DFT results

formula, space group, system, functional, remark, result
surface dissociation step AlH(CH₃)₂Cl* + * → AlH(CH₃)₂* + Cl* on Al/Rh-terminated RhAl(110), -, -, harmonic transition-state theory on RPBE//rev-vdW-DF2, "a bond is so stretched that an adsorbate may be little more than its pieces; the barrier may be far too high, as the path may not begin at the reactant's lowest pose; only an estimate, as no saddle converged", "log10 k_f(200 °C) in s⁻¹ 9.0; log10 k_f(300 °C) in s⁻¹ 9.6; log10 k_f(400 °C) in s⁻¹ 10.0; common logarithm of the rate constant of the back reaction in s⁻¹ per site, at 300 °C and unit coverages 8.2"
ruthenium metal, "Fm3̄m, cubic", Mg_Ru at the (111) CTB, DFT-r2SCAN, -, "magnesium Bader net charge at the nearest site to the fault plane 1.59 e; d_min(Mg–X) at the site nearest the fault plane, X = any neighboring atom 2.695 angstrom; magnesium Bader net charge away from the fault (bulk-like site) 1.59 e; nearest-neighbor distance of Mg far from the fault 2.743 angstrom; relaxation volume at a bulk-like site far from the fault plane 3.4 Å3"
monoclinic hafnium dioxide, "P2₁/c, monoclinic", "Fe substitutional on Hf, charge +2, spin 3, about C1 symmetry, nucleus: O with 3 Hf at 2.14 to 2.21 Å, 2.91 Å from the atom with the most spin", r²SCAN on HSE06 geometries, "a lower, rearranged state exists; in a test radical the isotropic part was over 25% off the all-electron value", a_iso(¹⁷O) -14.6 MHz; uniaxial hyperfine constant b of the oxygen-17 nucleus (A∥ = a + 2b) -18.1 MHz
underdense amorphous InGaZnO₄ of density 4.75 g/cm³, -, "O atom (bonded to 1 In, 1 Ga and 2 Zn; 2.91 Å from the defect) at an O vacancy holding two H (charge 0; as two H on metals; the missing O was bonded to 2 In and 1 Zn; nearest metals In at 2.1 Å, In at 2.5 Å, Zn at 2.5 Å, Zn at 2.6 Å and Zn at 3.7 Å)", DFT-r2SCAN, such values missed their lab check; a learned potential made the glass, ¹⁷O QCC (C_Q) 3.01 MHz; η (EFG) 0.67